Simulation summary

HF-adsorbed β-Si3N4(0001) (5.3 HF per nm², starting termination 6.0 F and 6.0 NH per nm²), 1.50 nm² cell by r²SCAN+rVV10 (remark: a rebuilt layer, which a real surface needn't reach) -> shift of the vacuum level from the unmodified surface, relative to the potential deep in the slab -0.56 eV
SrO-ended tetragonal SrTiO3(001) after HF adsorption at 5.0 per nm² on the bare surface, 1.21 nm² cell by rev-vdW-DF2//r²SCAN+rVV10 (remark: a rebuilt layer, which a real surface needn't reach) -> shift of the vacuum level from the unmodified surface, relative to the potential deep in the slab 2.44 eV
Ge(100)-(2×1), with one H on each dimer atom, after replacing 1.6 H per nm² by Br, 1.28 nm² cell by r²SCAN+rVV10 (remark: this method missed its lab check on level shifts) -> shift of the vacuum level from the unmodified surface, relative to the potential deep in the slab 0.56 eV
initially bare (110)-oriented rutile GeO2 after replacement of 1.9 × 10¹⁴ O atoms/cm² with 2 Br per atom removed, 1.07 nm² cell by r²SCAN+rVV10 (remark: sensitive to the slab's thickness) -> shift of the vacuum level from the unmodified surface, relative to the potential deep in the slab -0.17 eV
α-quartz SiO2(10-10) with 7.6 vicinal silanols per nm², after adsorbing 3.1 HF per nm², 1.31 nm² cell by RPBE//r²SCAN+rVV10 -> shift of the vacuum level from the unmodified surface, relative to the potential deep in the slab -0.31 eV
Si(111):F (one F atop each top-layer Si atom) at an added F coverage of 3.5 per nm², 1.15 nm² cell by HSE06//r²SCAN+rVV10 (remark: a rebuilt layer, which a real surface needn't reach; r2SCAN+rVV10 missed its lab check on level shifts) -> shift of the vacuum level from the unmodified surface, relative to the potential deep in the slab -0.29 eV
previously adsorbate-free (110) face of GaAs loaded with 2.2 HBr per square nanometer, 1.35 nm² cell by RPBE//r²SCAN+rVV10 (remark: r2SCAN+rVV10 missed its lab check on level shifts) -> shift of the vacuum level from the unmodified surface, relative to the potential deep in the slab 0.64 eV
GaN (10-10) slab with every top Ga bonded to one OH and every top N to one H, after swapping 4.1 OH/nm² for Br, 0.99 nm² cell by RPBE//r²SCAN+rVV10 -> shift of the vacuum level from the unmodified surface, relative to the potential deep in the slab 0.75 eV